the aqueous reaction H3PO4 + H8O7Si5 (SMILES O[Si]12O[SiH2]O[SiH](O[SiH2]O1)O[SiH2]O2) → H11O11PSi5 (SMILES O=P(O)(O)O[Si]1(O)O[SiH2]O[SiH](O[SiH2]O)O[SiH2]O1), undissociated molecules at 1 mol/L in pure water, no explicit solvent; ωB97M-V/C-PCM//B3LYP-D4 (remark: checked against only a few measurements); Gibbs energy of reaction at 25 °C: 21.1 kJ/mol
gas-phase electron-impact dissociative ionization (GaI3)2 + e⁻ → GaI3⁺ + GaI3 + 2e⁻; B2GP-PLYP-D3(BJ)//ωB97X-D3(BJ) (remark: not checked against measurements); thermochemical threshold energy at 0 K: 10.24 eV
CaNi2Si (space group P63/mmc, hexagonal); LAK (remark: not checked against measurements); Fermi surface area summed over both spins: 29.9 Å⁻²; mean Fermi velocity: 6.19 ×10⁵ m/s; density of states at the Fermi level: 0.543 states/(eV atom)
indium gallium zinc oxide (space group P2/m, monoclinic), H_i-F_i complex, Ga and Zn ordered in rows, charge 0, C1 symmetry, local vibrational mode: the 3rd highest of 6, a bend or wag of H across its bond to O; RPBE at r2SCAN's lattice; harmonic wavenumber (84-site cell, one k-point): 840 cm-1
titanium(III) nitride (space group Fm-3m, cubic), stretched along [100], otherwise unconstrained; r2SCAN; distance between the Ti-N neighbours that the load stretches most (at 0% tensile strain): 2.116 Å; distance between the Ti-N neighbours that the load stretches most (at 1% tensile strain): 2.137 Å; distance between the Ti-N neighbours that the load stretches most (at 2.5% tensile strain): 2.169 Å; distance between the Ti-N neighbours that the load stretches most (at 5% tensile strain): 2.222 Å; distance between the Ti-N neighbours that the load stretches most (at 7.5% tensile strain): 2.274 Å
gas-phase dissociative electron attachment e⁻ + InMe(hfac) → In(hfac)⁻ + CH3, hfac: hexafluoroacetylacetonato; B2GP-PLYP-D3(BJ)//ωB97X-D3(BJ) (remark: not checked against measurements); thermochemical threshold energy at 0 K: -0.92 eV
reaction Cu(Me-amd)* → Cu(CH3NC(CH3)NCH2)* + H* on Cu(111), Me-amd: N,N'-dimethylacetamidinate; harmonic transition-state theory on rev-vdW-DF2 (remark: this method missed its lab check on barriers); log10 of the forward rate constant in s⁻¹ (200 °C): 4.5; log10 of the forward rate constant in s⁻¹ (300 °C): 6.0; log10 of the forward rate constant in s⁻¹ (400 °C): 7.2; log10 of the backward rate constant in s⁻¹ (300 °C, per site at unit coverages): 9.6; log10 of the reaction probability per collision from the gas (300 °C): 0.0
baddeleyite (zirconium(IV) oxide), Rh_Zr, total magnetic moment 1 μB for q = -4 and 0 μB for q = -5, metastable configuration at q = -5; DD-r2SCAN (remark: one charge is never the lowest (negative U); it has rearranged away from the named sites; a lower electronic state was found; one vibration describes it poorly; the host also self-traps holes; such values missed their lab check); emission width at 0 K (hole capture at charge -5): 0.41 eV
the reaction 7 NiSi2(s) + Ni(CH2CHCH2)2(g) → 8 NiSi(s) + 6 SiC(s) + 5 H2(g); RPBE//rev-vdW-DF2 (remark: this method missed its lab check, putting depositions too far uphill); electronic reaction energy: -2.98 eV; reaction free energy with each gas at 1 bar (200 °C): -5.55 eV; reaction free energy with each gas at 1 bar (300 °C): -5.88 eV; reaction free energy with each gas at 1 bar (400 °C): -6.22 eV
(SH + H)/Ge(100)-(2×1) (one pair per dimer, all SH on one side of the row), Si atom (in C3H9Si; bonded to 3 C, and to S of the surface) of the adsorbed product of the step S-H* + SiMe3(NMe2) → S-SiMe3* + HNMe2, at a coverage of 0.78/nm²; r2SCAN ΔSCF on r2SCAN+rVV10 geometries (remark: not checked against measurements; the product may have lower forms); core-level Si 2p3/2 binding-energy shift (relative to Si bonded to N and 3 C in gaseous SiMe3(NMe2)): -0.43 eV; initial-state part of the Si 2p3/2 shift (relative to Si bonded to N and 3 C in gaseous SiMe3(NMe2)): 1.21 eV; final-state (screening) part of the Si 2p3/2 shift (relative to Si bonded to N and 3 C in gaseous SiMe3(NMe2)): -1.64 eV
amorphous 1:3:6 indium-gallium-zinc oxide, O atom (neighbours Ga at 1.87 Å (which has 4 O), Zn at 1.90 Å (4 O), Zn at 1.95 Å (4 O), Zn at 2.21 Å (4 O)), pristine, quenched model 3; r2SCAN (remark: not checked against measurements; a learned potential made the glass); initial-state O 1s binding-energy shift (relative to its element's mean in the defect-free film): 0.13 eV
SiMe3Cl adsorbed on α-cristobalite SiO2(101) with 4.9 Si-CH3 per nm², undissociated, 0.61 molecules/nm²; rev-vdW-DF2//r2SCAN+rVV10 (remark: not checked against measurements); adsorption energy (negative if bound): -0.31 eV
Co(0001) with adsorbed SiH3OC(CH3)(CHC(CH3)(O)); detailed balance with unit sticking on rev-vdW-DF2 (remark: this method missed its lab check on binding energies; a lower, chelated state may have been missed; some starts fell apart, so it may be short-lived); log10 of the desorption rate constant in s⁻¹ (200 °C): 7.9; log10 of the desorption rate constant in s⁻¹ (300 °C): 9.5; log10 of the desorption rate constant in s⁻¹ (400 °C): 10.6
LaPt2Si2 (space group P4/nmm, tetragonal), r2SCAN lattice parameters and atomic positions; r2SCAN + SOC + Boltzmann transport with a constant mean free path (remark: not checked against measurements); transverse orbital magnetoresistance Δρ/ρ (averaged over three axes, with field times mean free path at 100 T nm): 2.0 %; transverse orbital magnetoresistance Δρ/ρ (averaged over three axes, with field times mean free path at 1000 T nm): 57 %; longitudinal orbital magnetoresistance Δρ/ρ (averaged over three axes, with field times mean free path at 100 T nm): 0.87 %; longitudinal orbital magnetoresistance Δρ/ρ (averaged over three axes, with field times mean free path at 1000 T nm): 18 %
gaseous NbEtF4, name: ethyltetrafluoroniobium; ωB97M-V without VV10//ωB97X-D3(BJ) (remark: not checked against measurements); mean static electronic polarizability: 10.1 Å³
gas-phase ion-pair formation e⁻ + HNEt2 → NEt2⁺ (rearranged) + H⁻ + e⁻, parent molecule: diethylamine; B2GP-PLYP-D3(BJ)//ωB97X-D3(BJ) (remark: not checked against measurements); thermochemical threshold energy at 0 K: 8.43 eV